- AgAuCdO4 in P-1, #2: WC (remark: doubtful: it includes the strain energy of another functional's geometry) formation energy referenced to the I41/a phases of Ag2CdO4 and Au2CdO4 -4.280 meV atom⁻¹